Computed values

| Formula | Symmetry | System | Method | Electron affinity [eV] |
|---|---|---|---|---|
| SrCu2GeS4 | P3221 | (10-10) surface plane, terminated by a half-occupied layer of S over S and Cu, from the bulk band edges | r2SCAN | 3.50 |